First-principles data

HSE06 ΔSCF on r2SCAN+rVV10 geometries gives a surface O atom (bonded to Ge, and to Sn of the adsorbate; level with the adsorbate-free surface's top heavy atom) beside the adsorbed product of the step O-H* + Sn(NMe2)4 → O-Sn(NMe2)3* + HNMe2 on Ge(100)-(2×1) slab with one OH at the same end of every dimer in a row and one H at the opposite end (adsorbed at an areal density of 0.78/nm²) (remark: its lab check passed, but had no case like this; the product may have lower forms) an O 1s core ionization energy (relative to the vacuum level of the surface with no adsorbate, calibrated using one experimental peak) of 534.90 eV.

r2SCAN ΔSCF on r2SCAN+rVV10 geometries predicts that a surface O atom (bonded to 3 Zr, and to Al of the adsorbate; 0.9 Å below the adsorbate-free surface's top heavy atom) beside intact adsorbed AlMe2Cl on monoclinic ZrO₂(1̄11) hydroxylated to 4.5 bridged OH groups/nm² (adsorbed at an areal density of 0.75/nm²) (remark: its lab check passed, but had no case like this; partly dissociated, with a bond stretched by over 18%; a bond of the surface opens) has an O 1s core ionization energy (relative to the vacuum level of the surface with no adsorbate, calibrated using one experimental peak) of 534.99 eV, an O 1s BE shift from the substrate signal of 0.33 eV, an initial-state O 1s chemical shift referenced to the substrate signal of 0.09 eV and a core-hole screening contribution to the O 1s BE shift relative to the substrate signal of 0.24 eV.

r2SCAN ΔSCF on r2SCAN+rVV10 geometries gives an O atom (bonded to Mo, and to Hf of the surface; one of 2 alike) of intact adsorbed MoO2Cl2 on amorphous HfO2 with 6.7 F per nm² (coverage 0.84 per nm²) (remark: its lab check passed, but had no case like this; one small patch, and a learned potential made the glass; the surface is metastable, as it has a lower form; at best metastable, as a reacted form is lower; less sure, as electrons probably drifted into a level that the hole pulls down) an O 1s core ionization energy (relative to the vacuum level of the surface with no adsorbate, calibrated using one experimental peak) of 538.16 eV, an O 1s BE shift from the substrate signal of 2.53 eV and a core-hole screening contribution to the O 1s BE shift relative to the substrate signal of -0.27 eV.

r2SCAN ΔSCF on r2SCAN+rVV10 geometries predicts that a surface O atom (bonded to H and 3 In; donating an H bond to F; 0.9 Å below the adsorbate-free surface's top heavy atom) beside reacted HF (split into F (on In) and H (on O)) on surface-hydroxylated bixbyite-structured In₂O₃(111) bearing 3.4 bridge-bonded OH per nm² (adsorbed at an areal density of 0.56/nm²) (remark: its lab check passed, but had no case like this; other products may be lower) has an O 1s core ionization energy (relative to the vacuum level of the surface with no adsorbate, calibrated using one experimental peak) of 536.15 eV, an O 1s BE shift from the substrate signal of 2.28 eV, an initial-state O 1s chemical shift referenced to the substrate signal of 1.30 eV and a core-hole screening contribution to the O 1s BE shift relative to the substrate signal of 0.98 eV.

PBEsol ΔSCF on r2SCAN+rVV10 geometries gives an O atom (bonded to 2 Si of the surface; O-surface Si 1.62 to 1.63 Å) of reacted O3 (split into 2 × O (on Si) and O (on Ge and Si)) on Cl-terminated Si₀.₅Ge₀.₅(100)-(2×1) (one Cl per dimer atom) (adsorbed at an areal density of 0.82/nm²) (remark: one random arrangement of the alloy; other products may be lower) an O 1s core ionization energy (relative to the vacuum level of the surface with no adsorbate, calibrated using one experimental peak) of 537.11 eV.

r2SCAN ΔSCF on r2SCAN+rVV10 geometries predicts that an O atom (in OH; bonded to H, and to Ga of the surface) of reacted H2O (split into OH (on Ga) and H (on N)) on bare GaN(10-10) (coverage 1.01 per nm²) (remark: its lab check passed, but had no case like this; other products may be lower) has an O 1s core ionization energy (relative to the vacuum level of the surface with no adsorbate, calibrated using one experimental peak) of 535.53 eV.

HSE06 ΔSCF on r2SCAN+rVV10 geometries predicts that a surface O atom (bonded to 2 H and Al; donating an H bond to Cl; 0.2 Å above the adsorbate-free surface's top heavy atom) beside intact adsorbed HfCl4 on hydroxylated α-Al2O3(1-102), with 4.1 terminal OH and 4.1 bridging OH per nm² (coverage 0.82 per nm²) (remark: its lab check passed, but had no case like this; a bond of the surface opens) has an O 1s core ionization energy (relative to the vacuum level of the surface with no adsorbate, calibrated using one experimental peak) of 539.21 eV and an O 1s BE shift from the substrate signal of 3.45 eV.

r2SCAN ΔSCF on r2SCAN+rVV10 geometries predicts that a surface O atom (bonded to H and Sn, and to Sn of the adsorbate; donating an H bond to O; 0.1 Å above the adsorbate-free surface's top heavy atom) beside the adsorbed product of the step (O)2Sn(NMe2)2* + H2O → (O)2Sn(NMe2)(OH)* + HNMe2 (earlier: Sn(NMe2)4 binds at O-H and loses NMe2 as HNMe2, then the grafted group loses NMe2 as HNMe2 to another O-H) on hydroxylated rutile SnO2(110), with 4.7 terminal OH and 4.7 bridging OH per nm² (coverage 0.78 per nm²) (remark: its lab check passed, but had no case like this; one NMe2 had taken a further hydrogen beforehand, which the equation doesn't show; the product may have lower forms) has an O 1s core ionization energy (relative to the vacuum level of the surface with no adsorbate, calibrated using one experimental peak) of 537.14 eV, an O 1s BE shift from the substrate signal of 1.14 eV, an initial-state O 1s chemical shift referenced to the substrate signal of 0.62 eV and a core-hole screening contribution to the O 1s BE shift relative to the substrate signal of 0.52 eV.

PBEsol ΔSCF on r2SCAN+rVV10 geometries gives a surface O atom (bonded to H and Si, and to Ta of the adsorbate; donating an H bond to O; level with the adsorbate-free surface's top heavy atom) beside intact adsorbed Ta(OMe)5 on hydroxylated α-cristobalite SiO₂(101) (single silanols, 4.9 OH/nm²) (adsorbed at an areal density of 0.61/nm²) (remark: its lab check passed, but had no case like this) an O 1s core ionization energy (relative to the vacuum level of the surface with no adsorbate, calibrated using one experimental peak) of 538.87 eV and an O 1s BE shift from the substrate signal of 0.93 eV.

PBEsol ΔSCF on r2SCAN+rVV10 geometries gives a surface O atom (bonded to 3 W, and to Si of the adsorbate; 0.3 Å above the adsorbate-free surface's top heavy atom) beside the adsorbed product of the step SiMe3(NMe2) → SiMe3* + NMe2* on W(110), with half a layer of O in threefold hollows (2×1) (coverage 0.88 per nm²) (remark: its lab check passed, but had no case like this; the product may have lower forms) an E_B(O 1s) (E_F = 0, calibrated to one experimental line) of 531.90 eV.

RPBE ΔSCF on r2SCAN+rVV10 geometries gives a surface O atom (bonded to Ir, and to Mo of the adsorbate; 0.9 Å above the adsorbate-free surface's top heavy atom) beside reacted MoCl5 (split into Cl4Mo (on Ir and O) and Cl (on Ir)) on Ir(111) surface with a 1/4 ML (2×2) oxygen overlayer in fcc hollow sites (adsorbed at an areal density of 0.98/nm²) (remark: its lab check passed, but had no case like this; other products may be lower) an E_B(O 1s) (E_F = 0, calibrated to one experimental line) of 530.29 eV.

HSE06 ΔSCF on r2SCAN+rVV10 geometries gives an O atom (bonded to 2 H, and to Ti of the surface; donating 2 H bonds to O) of intact adsorbed H2O on bare anatase TiO2(101) (coverage 0.86 per nm²) an O 1s core ionization energy (relative to the vacuum level of the surface with no adsorbate, calibrated using one experimental peak) of 539.45 eV and an O 1s BE shift from the substrate signal of 3.81 eV.

HSE06 ΔSCF on r2SCAN+rVV10 geometries predicts that a surface O atom (bonded to H and Zn, and to In of the adsorbate; donating an H bond to O; 0.6 Å above the adsorbate-free surface's top heavy atom) beside the adsorbed product of the step O-H* + InMe2(dmp) → O-InMe(dmp)* + CH4 (dmp = 3-dimethylaminopropyl) on ZnO(0001) (wurtzite, hydroxylated, 5.6 bridging OH/nm²) (adsorbed at an areal density of 0.92/nm²) (remark: its lab check passed, but had no case like this; the slab has an unscreened polarization field; the slab's own field lowers the top's lines by roughly 0.2 eV against the substrate's; the product may have lower forms) has an O 1s core ionization energy (relative to the vacuum level of the surface with no adsorbate, calibrated using one experimental peak) of 534.09 eV and an O 1s BE shift from the substrate signal of 0.97 eV.

PBEsol ΔSCF on r2SCAN+rVV10 geometries gives a surface O atom (bonded to 4 Mg, and to Si of the adsorbate; 0.6 Å above the adsorbate-free surface's top heavy atom) beside intact adsorbed SiHCl3 on clean MgO(100) slab (adsorbed at an areal density of 0.71/nm²) (remark: its lab check passed, but had no case like this; a bond of the surface opens) an O 1s core ionization energy (relative to the vacuum level of the surface with no adsorbate, calibrated using one experimental peak) of 536.00 eV and an O 1s BE shift from the substrate signal of 1.96 eV.

r2SCAN ΔSCF gives an O atom (bonded to 1 B at 1.35 Å, 1 Zr at 1.97 Å and 1 Ti at 2.13 Å; bonded to the added B; 1.7 Å into the monoclinic ZrO2(010) from the electrode's outer plane) at interstitial B (1.2 Å outside the electrode's outer plane) in a stack of monoclinic ZrO2(010) between TiN(001) electrodes with 5.5 more O per nm² (remark: atoms' shifts narrowly missed their lab check; one small model of the interface; includes a wider rearrangement of the stack; the oxide's binding energies are probably too high) an O 1s core-electron binding energy (CEBE) from the Fermi level, with one-line calibration to experiment of 531.68 eV.